## Sr3B6O11F2 (space group P21)
r2SCAN results
bulk elastic modulus: 92 GPa

## La7Cu16ScO32 (space group C2, monoclinic)
HSE06 results
volume: 11.7 Å³/atom

## (103) Gd2Hg surface (space group I4/mmm, tetragonal)
r2SCAN results
surface energy γ: 0.93 J/m^2

## (110) Cu8In7VSe8S8 surface (space group C2, monoclinic)
r2SCAN results
surface energy γ: 0.51 J/m^2

## (20-21) SrIn3 surface (space group P63/mmc, hexagonal)
PBEsol results
surface energy γ: 0.62 J/m^2

## (10-11) MAX-phase Ti2GaC surface
r2SCAN results
surface energy γ: 2.22 J/m^2

## PtTe2 (space group P-3m1)
r2SCAN with spin-orbit coupling results
r2SCAN Weyl node separation Δk for the nodes nearest EF: 0.00 Å⁻¹

## Cr23C6-type Fe23B6 (space group Fm-3m, cubic)
r2SCAN results
magnetic moment per atom: 1.97 Bohr magnetons per atom

## (001) CoAl4 surface (space group Imma, orthorhombic), ISPIN = 1
r2SCAN results
surface energy γ: 1.30 J/m^2

## Heusler Co2HfSn (space group Fm-3m, cubic)
r2SCAN, from the Fermi surface results
average unscreened plasma frequency: 3.33 eV

## SrNi2Si (space group Pmmn, orthorhombic)
r2SCAN results
volume: 18.4 Å³/atom

## In5Bi2 (space group C2/m)
r2SCAN+rVV10 results
volume: 28.2 Å³/atom

## alpha-gallium oxyhydroxide (space group Pnma, orthorhombic)
QSGW results
minimum direct band gap (QSGW): 7.80 eV
observed: GaO(OH) (α, orthorhombic, Pnma): optical gap = 5.27 eV (direct allowed, sol-gel film on quartz annealed at 300 C, UV-VIS absorption)

## Y7Cu16NiO32 (space group P1, triclinic)
r2SCAN+U results
heat of formation: -1.77 eV atom⁻¹

## stannite Ag2CdGeSe4 (space group I-42m)
r2SCAN+rVV10 results
mass per unit volume: 5.71 g/cm3
E_compound − E_competing phases: 20 meV per atom
E_coh: 3.14 eV atom⁻¹

## Bi3ScTa12O36 (space group Cm, monoclinic)
r2SCANh results
heat of formation: -2.89 eV atom⁻¹